Relaxed structures from a DFT study of these cases:
- tricarbonyl(cycloheptatriene)molybdenum adsorbed on a full inhibitor layer of butanal (bound by butanal → C4H7O* + ½ H2; 4.0 per nm²) on bare W(110)
- the reaction Mo(cht)(CO)3 → Mo(cht)(CO)2* + CO* (Mo(cht)(CO)3 = tricarbonyl(cycloheptatriene)molybdenum) at a full inhibitor layer of butanal (bound by butanal → C4H7O* + ½ H2; 4.0 per nm²) on bare W(110)
- the reaction [C4H7O]* + Mo(cht)(CO)3 → [C4H7O]Mo(cht)(CO)2* + CO (Mo(cht)(CO)3 = tricarbonyl(cycloheptatriene)molybdenum) at a full inhibitor layer of butanal (bound by butanal → C4H7O* + ½ H2; 4.0 per nm²) on bare W(110)
- the reaction Mo(cht)(CO)3 → C10H7MoO3* + H* (by C-H scission; Mo(cht)(CO)3 = tricarbonyl(cycloheptatriene)molybdenum) at a full inhibitor layer of butanal (bound by butanal → C4H7O* + ½ H2; 4.0 per nm²) on bare W(110)
- tricarbonyl(cycloheptatriene)molybdenum adsorbed on a full inhibitor layer of butanal (bound by butanal → C4H7O* + ½ H2; 4.0 per nm²), less one molecule per cell, on bare W(110)
- the reaction Mo(cht)(CO)3 → Mo(cht)(CO)2* + CO* (Mo(cht)(CO)3 = tricarbonyl(cycloheptatriene)molybdenum) at a full inhibitor layer of butanal (bound by butanal → C4H7O* + ½ H2; 4.0 per nm²), less one molecule per cell, on bare W(110)
- the reaction [C4H7O]* + Mo(cht)(CO)3 → [C4H7O]Mo(cht)(CO)2* + CO (Mo(cht)(CO)3 = tricarbonyl(cycloheptatriene)molybdenum) at a full inhibitor layer of butanal (bound by butanal → C4H7O* + ½ H2; 4.0 per nm²), less one molecule per cell, on bare W(110)
- the reaction Mo(cht)(CO)3 → C10H7MoO3* + H* (by C-H scission; Mo(cht)(CO)3 = tricarbonyl(cycloheptatriene)molybdenum) at a full inhibitor layer of butanal (bound by butanal → C4H7O* + ½ H2; 4.0 per nm²), less one molecule per cell, on bare W(110)

They can include metastable forms and reference structures, such as a clean host or a free molecule. Learned potentials proposed many of the starting structures, and made any amorphous part.

A slab (C30H43MoO8W84), relaxed in r2SCAN+rVV10 with the first 42 atoms held:
166
Lattice="12.9382 0 0 -5.9863 11.47 0 0 0 27.5" pbc="T T F"
W 3.862 0.273 6
W 11.586 0.819 6
W 6.373 1.365 6
W 1.159 1.912 6
W 8.883 2.458 6
W 3.669 3.004 6
W -1.545 3.55 6
W 6.179 4.096 6
W 0.965 4.643 6
W 8.69 5.189 6
W 3.476 5.735 6
W -1.738 6.281 6
W 5.986 6.827 6
W 0.772 7.374 6
W 8.497 7.92 6
W 3.283 8.466 6
W -1.931 9.012 6
W 5.793 9.558 6
W 0.579 10.104 6
W -4.635 10.651 6
W 3.09 11.197 6
W 0 0 8.235
W 7.724 0.546 8.235
W 2.51 1.092 8.235
W 10.235 1.639 8.235
W 5.021 2.185 8.235
W -0.193 2.731 8.235
W 7.531 3.277 8.235
W 2.317 3.823 8.235
W 10.042 4.37 8.235
W 4.828 4.916 8.235
W -0.386 5.462 8.235
W 7.338 6.008 8.235
W 2.124 6.554 8.235
W -3.09 7.101 8.235
W 4.635 7.647 8.235
W -0.579 8.193 8.235
W 7.145 8.739 8.235
W 1.931 9.285 8.235
W -3.283 9.832 8.235
W 4.441 10.378 8.235
W -0.772 10.924 8.235
W 6.371 1.367 10.416
W 0.957 4.614 10.437
W 8.69 5.205 10.415
W -1.902 8.984 10.445
W 3.852 0.282 10.473
W 11.574 0.838 10.489
W 1.168 1.889 10.472
W 8.88 2.468 10.469
W 3.669 3.011 10.489
W -1.554 3.559 10.478
W 6.171 4.099 10.473
W 3.487 5.754 10.502
W -1.724 6.272 10.479
W 5.98 6.838 10.494
W 0.792 7.358 10.486
W 8.502 7.928 10.475
W 3.293 8.507 10.514
W 5.816 9.543 10.49
W 0.586 10.113 10.475
W -4.656 10.651 10.484
W 3.088 11.208 10.474
W 7.711 0.6 12.622
W 7.486 3.249 12.558
W 2.261 3.81 12.617
W 9.962 4.349 12.607
W 7.293 6.003 12.618
W 2.075 6.53 12.564
W -3.191 9.796 12.635
W -0.733 10.96 12.618
W 10.19 1.625 12.686
W 4.976 2.136 12.673
W -0.138 2.779 12.747
W -3.12 6.99 12.651
W 4.651 7.67 12.714
W -0.559 8.244 12.715
W 1.95 9.333 12.69
W 4.561 10.512 12.742
W 6.97 11.425 12.682
W 2.515 1.123 12.764
W 4.843 4.892 12.803
W -0.436 5.475 12.755
W 7.11 8.737 12.869
C -1.391 6.812 13.974
O 2.863 7.799 14.056
C -1.792 9.564 14.227
C -4.687 10.171 14.192
O 1.196 0.115 14.348
O 10.313 3.177 14.282
O 3.435 4.367 14.346
O 2.061 10.873 14.275
O -0.492 9.803 14.419
C -1.32 3.72 14.507
O 5.859 8.035 14.486
C 3.377 11.388 14.507
C 4.402 3.392 14.594
C 6.428 5.661 14.65
C 4.015 1.976 14.676
O -2.513 6.89 14.743
C 6.826 7.074 14.677
H 2.92 1.897 14.868
C -0.318 2.745 14.938
H 5.35 5.64 14.912
C 4.323 10.357 14.924
H 9.344 0.852 15.081
H -1.372 4.642 15.093
H 7.216 3.701 15.158
Mo -3.378 8.896 15.203
H 3.803 9.452 15.225
H -0.782 1.815 15.262
H 5.085 3.702 15.378
H 8.318 5.032 15.427
C 2.723 7.335 15.362
C 7.268 4.74 15.532
H 7.534 7.35 15.462
H 4.694 0.18 15.641
H 5.887 1.432 15.567
H 1.096 4.209 15.639
H 3.498 6.627 15.625
H 11.886 0.151 15.665
C 4.822 1.252 15.755
H 0.996 8.419 15.787
H 1.52 2.551 16.017
C 0.678 3.248 15.962
C 5.338 10.739 15.974
H 6.071 9.933 16.056
C 1.727 7.702 16.156
H -3.235 11.463 16.246
C -3.473 10.517 16.715
H -1.301 10.103 16.865
C 6.867 4.779 17.004
C -2.308 9.72 17.001
H 5.815 4.517 17.143
H 9.89 0.298 17.248
C 4.468 1.692 17.177
H 9.241 6.641 17.167
H -1.568 7.719 17.175
C -2.454 8.345 17.228
H -5.378 11.339 17.185
H -0.774 4.092 17.349
H 2.697 5.317 17.34
C -3.733 7.723 17.263
C 4.668 10.989 17.325
H 3.399 1.596 17.378
H 4.739 2.733 17.354
C 0.052 3.374 17.351
H 6.999 5.784 17.402
C 1.535 7.143 17.529
H 7.469 4.091 17.601
H 0.564 6.629 17.555
H -0.349 2.413 17.684
H 4.179 10.081 17.688
C -4.63 10.7 17.67
H 4.999 1.084 17.913
C 2.623 6.186 17.998
H 3.6 6.678 18.018
C 8.026 8.219 17.964
H 0.785 3.707 18.09
H 5.388 11.312 18.08
H 1.436 7.974 18.237
C 7.64 9.482 18.191
H 7.382 7.441 18.364
H -4.266 11.297 18.523
H 6.741 9.637 18.778
H 2.409 5.826 19.005

A slab (C20H35O5W84), relaxed in r2SCAN+rVV10 with the first 42 atoms held:
144
Lattice="12.9382 0 0 -5.9863 11.47 0 0 0 25" pbc="T T F"
W 3.862 0.273 6
W 11.586 0.819 6
W 6.373 1.365 6
W 1.159 1.912 6
W 8.883 2.458 6
W 3.669 3.004 6
W -1.545 3.55 6
W 6.179 4.096 6
W 0.965 4.643 6
W 8.69 5.189 6
W 3.476 5.735 6
W -1.738 6.281 6
W 5.986 6.827 6
W 0.772 7.374 6
W 8.497 7.92 6
W 3.283 8.466 6
W -1.931 9.012 6
W 5.793 9.558 6
W 0.579 10.104 6
W -4.635 10.651 6
W 3.09 11.197 6
W 0 0 8.235
W 7.724 0.546 8.235
W 2.51 1.092 8.235
W 10.235 1.639 8.235
W 5.021 2.185 8.235
W -0.193 2.731 8.235
W 7.531 3.277 8.235
W 2.317 3.823 8.235
W 10.042 4.37 8.235
W 4.828 4.916 8.235
W -0.386 5.462 8.235
W 7.338 6.008 8.235
W 2.124 6.554 8.235
W -3.09 7.101 8.235
W 4.635 7.647 8.235
W -0.579 8.193 8.235
W 7.145 8.739 8.235
W 1.931 9.285 8.235
W -3.283 9.832 8.235
W 4.441 10.378 8.235
W -0.772 10.924 8.235
W 6.374 1.367 10.406
W 8.695 5.194 10.409
W 3.869 0.273 10.47
W 11.591 0.838 10.509
W 1.182 1.905 10.455
W 8.891 2.463 10.484
W 3.668 3.023 10.482
W -1.556 3.555 10.48
W 6.177 4.096 10.476
W 0.934 4.631 10.469
W 3.476 5.748 10.501
W -1.745 6.275 10.473
W 5.978 6.826 10.486
W 0.782 7.382 10.486
W 8.499 7.906 10.471
W 3.28 8.504 10.527
W -1.931 9.003 10.46
W 5.81 9.537 10.474
W 0.581 10.116 10.48
W -4.64 10.644 10.478
W 3.08 11.209 10.49
W 7.676 0.595 12.633
W 5.047 2.147 12.637
W 7.516 3.25 12.579
W 9.986 4.411 12.625
W 7.335 5.963 12.612
W 2.063 6.546 12.613
W -3.087 7.11 12.619
W -0.599 8.199 12.616
W -3.308 9.804 12.634
W -0.8 10.887 12.594
W -5.947 11.441 12.634
W 2.548 1.075 12.654
W 10.218 1.651 12.713
W 2.327 3.84 12.653
W -0.399 5.453 12.669
W 4.628 7.649 12.695
W 7.11 8.719 12.729
W 4.55 10.488 12.721
W -0.064 2.724 12.767
W 4.83 4.913 12.779
W 1.869 9.357 12.768
O 2.843 7.841 14.096
O 10.445 3.334 14.305
O 2.208 10.933 14.3
C -1.15 3.845 14.413
O 3.572 4.123 14.387
O 6.005 8.054 14.403
C 3.543 11.436 14.504
H 2.778 1.623 14.632
C 3.918 1.679 14.557
C 6.923 7.033 14.628
C 4.4 3.041 14.675
C 6.446 5.654 14.667
H -1.123 4.848 14.893
H 5.354 5.645 14.883
C 4.483 10.393 14.916
C -0.2 2.873 14.971
H 9.519 0.917 15.054
H -1.416 11.147 15.075
H 12.267 0.092 15.207
H 7.164 3.689 15.258
H 7.701 7.323 15.333
H 3.982 9.524 15.338
H -0.723 2.011 15.384
C 2.738 7.377 15.4
C 4.549 0.685 15.527
H 5.104 3.264 15.473
H 8.281 4.996 15.546
H 1.219 4.368 15.576
C 7.22 4.734 15.605
H 3.49 6.633 15.631
H 5.593 0.972 15.693
C 5.689 10.799 15.737
H 6.344 9.93 15.825
H 1.088 8.541 15.894
H 1.662 2.741 16.041
C 0.81 3.424 15.955
C 1.802 7.797 16.242
H 2.763 0.269 16.68
C 3.789 0.606 16.848
H 10.713 0.76 17.074
H 5.679 4.566 17.138
C 6.736 4.834 17.051
C 5.326 11.317 17.129
H 3.748 1.587 17.33
C 0.185 3.628 17.335
H -0.654 4.327 17.285
H 2.776 5.424 17.429
H 6.844 5.857 17.419
H -1.72 11.378 17.538
C 1.659 7.277 17.635
H 12.208 0.07 17.714
H -0.199 2.684 17.73
H 7.307 4.175 17.708
H 0.676 6.796 17.724
H 4.742 10.57 17.672
H 3.732 6.777 18.043
H 0.91 4.022 18.052
C 2.746 6.306 18.075
H 1.623 8.129 18.325
H 2.569 5.966 19.096

A slab (C30H43MoO8W84, net moment 0.9 μB), relaxed in r2SCAN+rVV10 with the first 42 atoms held:
166
Lattice="12.9382 0 0 -5.9863 11.47 0 0 0 27.5" pbc="T T F"
W 3.862 0.273 6
W 11.586 0.819 6
W 6.373 1.365 6
W 1.159 1.912 6
W 8.883 2.458 6
W 3.669 3.004 6
W -1.545 3.55 6
W 6.179 4.096 6
W 0.965 4.643 6
W 8.69 5.189 6
W 3.476 5.735 6
W -1.738 6.281 6
W 5.986 6.827 6
W 0.772 7.374 6
W 8.497 7.92 6
W 3.283 8.466 6
W -1.931 9.012 6
W 5.793 9.558 6
W 0.579 10.104 6
W -4.635 10.651 6
W 3.09 11.197 6
W 0 0 8.235
W 7.724 0.546 8.235
W 2.51 1.092 8.235
W 10.235 1.639 8.235
W 5.021 2.185 8.235
W -0.193 2.731 8.235
W 7.531 3.277 8.235
W 2.317 3.823 8.235
W 10.042 4.37 8.235
W 4.828 4.916 8.235
W -0.386 5.462 8.235
W 7.338 6.008 8.235
W 2.124 6.554 8.235
W -3.09 7.101 8.235
W 4.635 7.647 8.235
W -0.579 8.193 8.235
W 7.145 8.739 8.235
W 1.931 9.285 8.235
W -3.283 9.832 8.235
W 4.441 10.378 8.235
W -0.772 10.924 8.235
W 6.372 1.369 10.417
W 0.956 4.613 10.437
W 8.691 5.204 10.416
W -1.902 8.984 10.441
W 3.853 0.283 10.472
W 11.575 0.837 10.489
W 1.169 1.889 10.474
W 8.88 2.468 10.469
W 3.668 3.012 10.49
W -1.554 3.558 10.477
W 6.171 4.099 10.472
W 3.488 5.755 10.504
W -1.725 6.272 10.48
W 5.98 6.838 10.493
W 0.793 7.358 10.485
W 8.502 7.926 10.474
W 3.294 8.509 10.518
W 5.818 9.543 10.49
W 0.587 10.11 10.477
W -4.654 10.651 10.481
W 3.088 11.209 10.475
W 7.711 0.601 12.624
W 7.486 3.25 12.558
W 2.262 3.81 12.621
W 9.966 4.343 12.607
W 7.292 6.003 12.616
W 2.073 6.531 12.563
W -3.187 9.788 12.622
W -0.732 10.972 12.617
W 10.191 1.624 12.687
W 4.974 2.138 12.674
W -0.14 2.78 12.748
W -3.12 6.985 12.658
W 4.654 7.67 12.716
W -0.572 8.247 12.72
W 1.945 9.342 12.695
W 4.564 10.512 12.742
W 6.975 11.422 12.685
W 2.514 1.124 12.768
W 4.842 4.894 12.805
W -0.434 5.475 12.753
W 7.109 8.736 12.862
C -1.385 6.809 13.98
O 2.864 7.804 14.052
C -1.78 9.525 14.176
C -4.662 10.194 14.183
O 1.206 0.135 14.349
O 10.312 3.172 14.288
O 2.06 10.878 14.279
O 3.437 4.366 14.351
O -0.486 9.798 14.402
C -1.324 3.72 14.509
O 5.866 8.037 14.487
C 3.379 11.391 14.506
C 4.405 3.391 14.599
C 4.019 1.975 14.68
C 6.43 5.661 14.651
O -2.505 6.882 14.748
C 6.832 7.073 14.672
H 2.926 1.894 14.877
C -0.312 2.755 14.94
H 5.353 5.641 14.916
C 4.322 10.358 14.924
H 9.348 0.855 15.08
H 7.218 3.698 15.149
H -1.379 4.644 15.091
Mo -3.403 8.885 15.215
H 3.801 9.456 15.232
H -0.762 1.82 15.268
H 5.089 3.702 15.381
H 8.322 5.027 15.422
C 2.723 7.338 15.358
C 7.272 4.737 15.527
H 7.547 7.346 15.453
H 4.706 0.176 15.635
H 5.895 1.432 15.56
H 1.072 4.248 15.638
H 3.51 6.646 15.628
H 11.888 0.155 15.652
C 4.832 1.248 15.752
H 0.971 8.389 15.769
H 1.537 2.601 16.011
C 0.679 3.277 15.961
C 5.34 10.746 15.969
C 1.712 7.685 16.143
H 6.072 9.94 16.058
H -3.22 11.456 16.245
C -3.468 10.514 16.716
H -1.302 10.078 16.865
C 6.874 4.766 17.001
C -2.312 9.705 17.004
H 5.818 4.524 17.141
H 9.894 0.318 17.235
C 4.483 1.683 17.177
H 9.221 6.633 17.193
H -1.587 7.702 17.193
C -2.469 8.334 17.238
H -5.365 11.356 17.181
H 2.72 5.319 17.334
C -3.749 7.717 17.275
C 4.672 11.01 17.319
H 3.416 1.581 17.383
H 4.751 2.725 17.355
C 0.055 3.386 17.352
H -0.791 4.079 17.354
H 7.029 5.762 17.412
H 0.558 6.584 17.526
C 1.518 7.12 17.513
H 7.464 4.058 17.587
H -0.317 2.414 17.687
H 4.183 10.106 17.692
C -4.626 10.707 17.668
H 5.021 1.076 17.909
C 2.621 6.186 17.993
H 3.586 6.699 18.024
C 8.004 8.226 17.954
H 0.781 3.74 18.088
H 5.393 11.341 18.07
H 1.391 7.947 18.222
C 7.626 9.493 18.176
H 7.341 7.456 18.339
H -4.262 11.295 18.527
H 6.718 9.655 18.747
H 2.404 5.82 18.997

A slab (C20H35O5W84), relaxed in r2SCAN+rVV10 with the first 42 atoms held:
144
Lattice="12.9382 0 0 -5.9863 11.47 0 0 0 25" pbc="T T F"
W 3.862 0.273 6
W 11.586 0.819 6
W 6.373 1.365 6
W 1.159 1.912 6
W 8.883 2.458 6
W 3.669 3.004 6
W -1.545 3.55 6
W 6.179 4.096 6
W 0.965 4.643 6
W 8.69 5.189 6
W 3.476 5.735 6
W -1.738 6.281 6
W 5.986 6.827 6
W 0.772 7.374 6
W 8.497 7.92 6
W 3.283 8.466 6
W -1.931 9.012 6
W 5.793 9.558 6
W 0.579 10.104 6
W -4.635 10.651 6
W 3.09 11.197 6
W 0 0 8.235
W 7.724 0.546 8.235
W 2.51 1.092 8.235
W 10.235 1.639 8.235
W 5.021 2.185 8.235
W -0.193 2.731 8.235
W 7.531 3.277 8.235
W 2.317 3.823 8.235
W 10.042 4.37 8.235
W 4.828 4.916 8.235
W -0.386 5.462 8.235
W 7.338 6.008 8.235
W 2.124 6.554 8.235
W -3.09 7.101 8.235
W 4.635 7.647 8.235
W -0.579 8.193 8.235
W 7.145 8.739 8.235
W 1.931 9.285 8.235
W -3.283 9.832 8.235
W 4.441 10.378 8.235
W -0.772 10.924 8.235
W 6.376 1.35 10.413
W 8.697 5.176 10.415
W -1.953 9.015 10.444
W 3.082 11.202 10.45
W 3.862 0.269 10.478
W 11.602 0.823 10.483
W 1.169 1.909 10.473
W 8.879 2.463 10.477
W 3.654 3.017 10.498
W -1.541 3.557 10.455
W 6.18 4.085 10.492
W 0.961 4.648 10.477
W 3.483 5.721 10.488
W -1.751 6.293 10.483
W 5.97 6.818 10.491
W 0.758 7.38 10.456
W 8.494 7.902 10.479
W 3.272 8.462 10.477
W 5.798 9.541 10.476
W 0.563 10.108 10.485
W -4.653 10.648 10.487
W 10.255 1.643 12.559
W 5.052 2.154 12.615
W 7.546 3.258 12.59
W -0.375 5.448 12.564
W 7.325 5.961 12.617
W -3.094 7.123 12.6
W 1.933 9.268 12.575
W -3.31 9.806 12.609
W -0.793 10.914 12.608
W 2.511 1.058 12.674
W 2.313 3.835 12.678
W 4.599 7.634 12.661
W 7.102 8.729 12.721
W 4.41 10.396 12.711
W 6.95 11.459 12.656
W 7.711 0.526 12.775
W -0.175 2.715 12.793
W 10.029 4.364 12.769
W 4.827 4.918 12.786
W 2.112 6.575 12.777
W -0.626 8.182 12.817
C 9.533 0.421 14.434
O 3.618 3.997 14.369
O 5.937 8.081 14.359
C 3.918 1.565 14.534
C -1.145 4.266 14.452
C 1.187 8.07 14.47
H 10.037 1.43 14.62
H 2.773 1.547 14.638
C 6.385 5.69 14.647
C 6.858 7.072 14.624
O 8.177 0.51 14.701
C 4.425 2.906 14.69
O 10.435 4.419 14.697
H -0.597 5.242 14.658
O -0.177 8.203 14.72
H 1.727 9.042 14.695
H 5.286 5.698 14.848
H -1.193 11.035 14.818
C 4.346 10.752 14.902
H 12.248 0.279 15.047
C -0.434 3.085 14.966
C 1.899 6.878 14.962
H 7.107 3.732 15.246
C 4.574 0.497 15.398
H -1.153 2.391 15.405
H 1.182 6.175 15.392
H 7.608 7.373 15.354
H 3.733 10.021 15.433
H 5.124 3.125 15.491
H 1.45 4.006 15.48
H 3.774 7.803 15.494
C 7.144 4.775 15.602
H 8.204 5.045 15.578
C 5.64 11.042 15.639
H 5.545 0.86 15.746
H 6.215 10.116 15.71
C 0.718 3.325 15.926
C 3.052 7.1 15.923
H 3.584 6.151 16.047
H 1.247 2.377 16.079
H -3.235 11.116 16.191
C 3.693 0.059 16.563
C 11.416 0.163 17.033
H 10.819 1.077 16.992
C 6.618 4.858 17.034
H 5.56 4.584 17.09
H -0.258 4.84 17.142
H 3.463 0.911 17.206
H 2.07 8.569 17.19
H -1.796 10.764 17.161
C 0.251 3.882 17.271
C 2.585 7.608 17.286
H 6.711 5.876 17.417
H 12.368 0.399 17.514
H 7.176 4.194 17.697
H 1.885 6.906 17.744
H 4.895 10.92 17.667
H -0.452 3.199 17.754
H 1.094 4.038 17.949
H 3.426 7.744 17.969

A slab (C30H43MoO8W84), relaxed in r2SCAN+rVV10 with the first 42 atoms held:
166
Lattice="12.9382 0 0 -5.9863 11.47 0 0 0 27.5" pbc="T T F"
W 3.862 0.273 6
W 11.586 0.819 6
W 6.373 1.365 6
W 1.159 1.912 6
W 8.883 2.458 6
W 3.669 3.004 6
W -1.545 3.55 6
W 6.179 4.096 6
W 0.965 4.643 6
W 8.69 5.189 6
W 3.476 5.735 6
W -1.738 6.281 6
W 5.986 6.827 6
W 0.772 7.374 6
W 8.497 7.92 6
W 3.283 8.466 6
W -1.931 9.012 6
W 5.793 9.558 6
W 0.579 10.104 6
W -4.635 10.651 6
W 3.09 11.197 6
W 0 0 8.235
W 7.724 0.546 8.235
W 2.51 1.092 8.235
W 10.235 1.639 8.235
W 5.021 2.185 8.235
W -0.193 2.731 8.235
W 7.531 3.277 8.235
W 2.317 3.823 8.235
W 10.042 4.37 8.235
W 4.828 4.916 8.235
W -0.386 5.462 8.235
W 7.338 6.008 8.235
W 2.124 6.554 8.235
W -3.09 7.101 8.235
W 4.635 7.647 8.235
W -0.579 8.193 8.235
W 7.145 8.739 8.235
W 1.931 9.285 8.235
W -3.283 9.832 8.235
W 4.441 10.378 8.235
W -0.772 10.924 8.235
W 6.358 1.347 10.438
W -1.543 3.552 10.444
W 8.692 5.184 10.415
W 5.797 9.553 10.449
W 3.076 11.211 10.448
W 3.866 0.268 10.507
W 11.606 0.829 10.471
W 1.169 1.915 10.45
W 8.871 2.462 10.473
W 3.653 3.011 10.509
W 6.181 4.084 10.49
W 0.974 4.64 10.488
W 3.478 5.726 10.486
W -1.736 6.266 10.458
W 5.969 6.823 10.48
W 0.766 7.38 10.451
W 8.499 7.912 10.471
W 3.276 8.47 10.462
W -1.941 9.011 10.483
W 0.567 10.116 10.478
W -4.633 10.662 10.491
W 10.261 1.633 12.548
W 12.928 0.007 12.615
W 7.547 3.261 12.57
W -0.385 5.438 12.573
W 7.282 5.989 12.647
W -3.103 6.961 12.615
W 4.589 7.652 12.636
W 1.94 9.295 12.572
W 2.499 1.088 12.731
W 5.056 2.183 12.724
W 2.343 3.786 12.704
W 2.087 6.608 12.748
W -0.582 8.153 12.694
W 7.097 8.75 12.667
W 4.41 10.413 12.675
W -0.799 10.975 12.744
W 7.699 0.506 12.785
W -0.163 2.727 12.763
W 10.044 4.317 12.763
W 4.818 4.958 12.784
W -3.327 9.685 12.766
C -2.524 11.183 14.215
O 5.859 8.274 14.296
C -2.928 8.369 14.343
C 9.641 0.41 14.425
O 3.59 4.323 14.415
C -1.13 4.217 14.453
C 6.917 7.399 14.53
C 1.241 8.088 14.465
H 10.114 1.439 14.6
O 8.294 0.446 14.692
O 2.566 0.592 14.692
C 4.755 3.605 14.658
O 10.445 4.311 14.691
H -0.622 5.213 14.67
C 6.551 6.002 14.748
O -3.125 7.159 14.715
O -0.164 8.138 14.691
H 1.718 9.068 14.748
H 12.381 0.333 14.912
C 4.801 2.207 14.946
C 4.487 10.769 14.878
C -0.376 3.055 14.95
H 5.48 6.01 14.999
C 1.92 6.889 14.969
H 5.467 4.194 15.22
H 7.67 7.831 15.189
Mo -1.579 9.664 15.193
H 3.853 1.811 15.284
H -1.066 2.342 15.404
H 1.459 4.073 15.422
H 1.2 6.209 15.428
H 3.865 7.725 15.368
H 3.917 10.014 15.425
H 6.896 2.279 15.456
H 6.423 10.131 15.49
C 5.834 11.048 15.512
H 7.349 4.241 15.743
H 8.419 5.607 15.724
H 6.147 0.763 15.768
C 5.968 1.837 15.836
C 7.37 5.33 15.845
C 0.8 3.325 15.872
H 3.619 6.09 15.949
C 3.139 7.067 15.855
H 1.4 2.413 15.958
H -4.244 10.158 16.176
C -3.329 9.776 16.622
H 3.324 0.357 16.858
C 11.746 0.089 16.951
H 11.135 0.99 17.024
C 9.43 2.959 16.996
H 8.561 7.957 17.02
C -2.398 10.785 16.979
H -0.259 4.704 17.177
C 6.851 5.743 17.224
C 2.843 7.616 17.248
H 2.517 8.658 17.199
H 12.743 0.315 17.341
C 5.756 2.27 17.285
C 0.359 3.804 17.255
H 6.873 6.829 17.341
C -0.476 9.224 17.334
H 5.674 3.354 17.363
H 5.809 5.439 17.359
H -0.345 7.1 17.388
C -1.07 7.907 17.411
C -3.526 8.502 17.43
H 0.605 9.23 17.4
C -1.072 10.485 17.36
H -2.606 6.505 17.518
C -2.369 7.563 17.478
H -0.399 11.321 17.487
H 5.306 10.799 17.593
H 4.835 1.855 17.703
O 9.701 3.761 17.742
H -0.24 3.044 17.763
H 2.066 7.036 17.753
H 6.59 1.958 17.92
H 1.218 4.036 17.889
H 3.74 7.589 17.873
H 7.44 5.304 18.032
H -3.822 8.781 18.451

A slab (C29H43MoO7W84), relaxed in r2SCAN+rVV10 with the first 42 atoms held:
164
Lattice="12.9382 0 0 -5.9863 11.47 0 0 0 27.5" pbc="T T F"
W 3.862 0.273 6
W 11.586 0.819 6
W 6.373 1.365 6
W 1.159 1.912 6
W 8.883 2.458 6
W 3.669 3.004 6
W -1.545 3.55 6
W 6.179 4.096 6
W 0.965 4.643 6
W 8.69 5.189 6
W 3.476 5.735 6
W -1.738 6.281 6
W 5.986 6.827 6
W 0.772 7.374 6
W 8.497 7.92 6
W 3.283 8.466 6
W -1.931 9.012 6
W 5.793 9.558 6
W 0.579 10.104 6
W -4.635 10.651 6
W 3.09 11.197 6
W 0 0 8.235
W 7.724 0.546 8.235
W 2.51 1.092 8.235
W 10.235 1.639 8.235
W 5.021 2.185 8.235
W -0.193 2.731 8.235
W 7.531 3.277 8.235
W 2.317 3.823 8.235
W 10.042 4.37 8.235
W 4.828 4.916 8.235
W -0.386 5.462 8.235
W 7.338 6.008 8.235
W 2.124 6.554 8.235
W -3.09 7.101 8.235
W 4.635 7.647 8.235
W -0.579 8.193 8.235
W 7.145 8.739 8.235
W 1.931 9.285 8.235
W -3.283 9.832 8.235
W 4.441 10.378 8.235
W -0.772 10.924 8.235
W 6.359 1.347 10.438
W 1.17 1.915 10.449
W -1.543 3.552 10.444
W 8.692 5.185 10.415
W 3.077 11.21 10.448
W 3.866 0.268 10.507
W 11.606 0.828 10.471
W 8.872 2.462 10.473
W 3.653 3.011 10.509
W 6.181 4.085 10.489
W 0.973 4.64 10.489
W 3.478 5.727 10.487
W -1.736 6.265 10.458
W 5.969 6.823 10.481
W 0.766 7.38 10.451
W 8.499 7.911 10.472
W 3.277 8.471 10.464
W -1.941 9.011 10.483
W 5.796 9.551 10.45
W 0.568 10.116 10.477
W -4.633 10.661 10.491
W 10.262 1.632 12.545
W 12.929 0.005 12.612
W 7.545 3.263 12.568
W -0.387 5.436 12.573
W 7.282 5.99 12.647
W -3.102 6.959 12.616
W 4.592 7.652 12.642
W 1.94 9.297 12.572
W 2.499 1.089 12.731
W 5.055 2.184 12.725
W 2.342 3.786 12.703
W 2.086 6.608 12.747
W -0.581 8.153 12.692
W 7.095 8.751 12.673
W 4.41 10.413 12.682
W -0.798 10.976 12.744
W 7.698 0.508 12.784
W -0.161 2.725 12.762
W 10.044 4.316 12.766
W 4.817 4.959 12.78
W -3.328 9.686 12.766
C -2.527 11.184 14.213
O 5.867 8.269 14.305
C -2.925 8.37 14.34
C 9.624 0.416 14.42
O 3.592 4.33 14.412
C -1.134 4.21 14.452
C 6.928 7.396 14.538
C 1.241 8.087 14.464
H 10.115 1.437 14.595
O 8.278 0.475 14.696
O 2.564 0.593 14.691
C 4.754 3.609 14.656
O 10.441 4.293 14.693
H -0.632 5.21 14.668
O -3.12 7.16 14.715
O -0.164 8.137 14.689
H 1.717 9.069 14.744
C 6.569 5.998 14.758
C 4.792 2.212 14.946
C -0.372 3.054 14.947
C 4.458 10.767 14.881
H 12.363 0.307 14.967
H 5.502 6 15.023
C 1.921 6.89 14.968
H 5.469 4.195 15.216
H 7.685 7.832 15.189
Mo -1.577 9.667 15.189
H 3.84 1.821 15.28
H -1.057 2.338 15.401
H 1.464 4.074 15.419
H 1.203 6.208 15.427
H 3.869 7.724 15.363
H 3.871 10.019 15.419
H 6.879 2.285 15.47
H 6.357 10.131 15.604
C 5.778 11.055 15.567
H 7.384 4.22 15.709
H 8.457 5.58 15.689
H 6.132 0.766 15.775
C 5.951 1.839 15.843
C 7.409 5.307 15.827
C 0.8 3.332 15.872
C 3.142 7.069 15.853
H 1.396 2.42 15.972
H 3.62 6.092 15.951
H -4.242 10.162 16.177
C -3.327 9.781 16.622
H 3.329 0.361 16.851
C 11.613 0.149 16.979
H 11.006 1.058 16.986
H 8.565 7.964 17.024
C -2.394 10.789 16.976
C 0.349 3.828 17.246
H -0.255 4.736 17.152
C 6.926 5.694 17.226
C 2.848 7.625 17.244
H 2.525 8.668 17.191
C 5.725 2.273 17.291
C -0.47 9.229 17.33
H 12.587 0.387 17.418
H 5.622 3.355 17.362
H 5.883 5.405 17.377
H 6.971 6.775 17.373
H -0.338 7.105 17.364
C -1.063 7.911 17.397
C -3.519 8.506 17.429
H 0.61 9.236 17.397
C -1.069 10.489 17.358
H -2.599 6.507 17.491
C -2.362 7.566 17.465
H -0.396 11.324 17.487
H 5.132 10.887 17.624
H 4.81 1.842 17.706
H -0.267 3.08 17.752
H 2.07 7.049 17.752
H 6.562 1.98 17.931
H 1.204 4.055 17.889
H 3.745 7.598 17.868
H 7.525 5.219 18.007
H -3.807 8.784 18.454
